(10-10)-oriented SiSn surface (P-3m1, trigonal), H-terminated 7.3 Å slab by LDA => ionization energy 4.7 eV